DFT results

formula; space group; method; r²SCAN bandgap including SOC [eV]
FrCuMgSe2; Cmme; r2SCAN + SOC; 2.37